[r2SCAN+rVV10] SrSb (space group P-62m, No. 189): one-dimensional rms displacement of Sr atoms at 298 K = 0.107 Å, one-dimensional rms displacement of Sb atoms at 298 K = 0.106 Å
[r2SCAN+rVV10] Sc2Te3 (scandium sesquitelluride) (space group P2_1/m, No. 11), at 600 K: heat-carrier mean free path (median) = 23 nm, thermal-conductivity-weighted median phonon group velocity = 1.9 km/s, κ-weighted median phonon relaxation time = 11 ps